{"compound": "Pd4Se", "space_group": "P-421c, No. 114", "system": "+3.6% axial strain in the [001] direction", "method": "hybrid DFT (HSE06)", "remark": "without LO-TO splitting", "highest optical phonon frequency at Γ [1/cm]": 229}
{"compound": "ZrLiRbF6", "space_group": "P312, No. 149", "method": "hybrid DFT (HSE06)", "remark": "without LO-TO splitting", "highest optical phonon frequency at Γ [1/cm]": 582}
{"compound": "BiSbO3", "space_group": "Pna21", "system": "+3% uniaxial strain along [100], other dimensions held", "method": "DFT (r2SCAN)", "remark": "without LO-TO splitting", "highest optical phonon frequency at Γ [1/cm]": 670}
{"compound": "Hg2SnPbAs4", "space_group": "I-42m", "method": "SevenNet-0 (machine-learned potential)", "remark": "without LO-TO splitting", "highest optical phonon frequency at Γ [1/cm]": 191}
{"compound": "Ga5PtSc3", "space_group": "P-62m, No. 189", "method": "PET-OMat-S (machine-learned potential)", "remark": "without LO-TO splitting", "highest optical phonon frequency at Γ [1/cm]": 229}
{"compound": "In2SeS", "space_group": "P2/m, No. 10", "method": "DFT (PBEsol)", "remark": "doubtful: it relaxed to a cell whose proportions differ from the given one's by over 8%; without LO-TO splitting", "highest optical phonon frequency at Γ [1/cm]": 300}
{"compound": "YCsSe2", "space_group": "R3m, No. 160", "method": "DFT (PBEsol)", "remark": "without LO-TO splitting", "highest optical phonon frequency at Γ [1/cm]": 205}
{"compound": "In2SnGeTe4", "space_group": "P2/m", "method": "MACE-MPA-0 (machine-learned potential)", "remark": "without LO-TO splitting", "highest optical phonon frequency at Γ [1/cm]": 123}
{"compound": "GaIn5As2Sb4", "space_group": "C2, No. 5", "system": "+4.5% (001) biaxial strain, out-of-plane dimension fixed", "method": "SOGGA", "remark": "without LO-TO splitting", "highest optical phonon frequency at Γ [1/cm]": 191}
{"compound": "Ga4GeP2Se", "space_group": "I-42m, No. 121", "method": "DFT (r2SCAN)", "remark": "without LO-TO splitting", "highest optical phonon frequency at Γ [1/cm]": 350}
{"compound": "InRhZr4", "space_group": "P4/mmm, No. 123", "method": "MACE-MPA-0 (machine-learned potential)", "remark": "without LO-TO splitting", "highest optical phonon frequency at Γ [1/cm]": 204}
{"compound": "HgAg2Cl2Br2", "space_group": "C2, No. 5", "method": "DFT (r2SCAN)", "remark": "without LO-TO splitting", "highest optical phonon frequency at Γ [1/cm]": 217}